According to GGA-PBEsol, an individual Cu adatom on Rh(111) in the presence of 0.25 ML of coadsorbed N (remark: the added element's arrangement is assumed) has a d$_{min}$(adatom–N) at the lowest-energy adsorption site of 1.89 angstrom, an adatom z coordinate at its ground-state site, with the clean surface's topmost atom at z = 0 of 0.88 angstrom, a QTAIM (Bader) charge at the minimum-energy site of 0.46 e and an absolute Hirshfeld spin moment of the adatom at its most stable site of 0.00 Bohr magnetons.
According to r²SCAN+rVV10, Ti_1 on clean TiN(100) (remark: the program warned about an electronic state) has a d$_{min}$(adatom–N) at the lowest-energy adsorption site of 1.90 angstrom, an adatom z coordinate at its ground-state site, with the clean surface's topmost atom at z = 0 of 1.88 angstrom, a QTAIM (Bader) charge at the minimum-energy site of 0.38 e and an absolute Hirshfeld spin moment of the adatom at its most stable site of 1.26 Bohr magnetons.
At the r²SCAN+rVV10 level, a single Mn adatom on bare β-Si3N4(0001) (remark: the surface is metastable, as it has a lower form) shows a closest N separation at the diffusion saddle point (lowest-barrier hop) of 1.84 angstrom, a Δz from the clean surface's topmost atom, at the saddle point of the hop with the lowest activation energy of 1.11 angstrom, a net Bader charge at the saddle point of the lowest-energy hopping path of 0.96 e and a magnitude of the adatom's Hirshfeld magnetic moment (spin only) at the easiest hop's transition state of 4.17 Bohr magnetons.
According to rev-vdW-DF2, an individual Al adatom on a bare (100)-oriented cubic TaN substrate with structural distortion (remark: a soft, vacancy-free slab, unlike the real crystal) has a closest N separation at the diffusion saddle point (lowest-barrier hop) of 2.34 angstrom, a Δz from the clean surface's topmost atom, at the saddle point of the hop with the lowest activation energy of 1.66 angstrom, a net Bader charge at the saddle point of the lowest-energy hopping path of 0.50 e and a magnitude of the adatom's Hirshfeld magnetic moment (spin only) at the easiest hop's transition state of 0.00 Bohr magnetons.
At the r²SCAN+rVV10 level, Pt_1 on clean GaN(10$\bar{1}$0) shows a d$_{min}$(adatom–N) at the lowest-energy adsorption site of 1.96 angstrom, an adatom z coordinate at its ground-state site, with the clean surface's topmost atom at z = 0 of 1.57 angstrom, a QTAIM (Bader) charge at the minimum-energy site of -0.15 e and an absolute Hirshfeld spin moment of the adatom at its most stable site of 0.00 Bohr magnetons.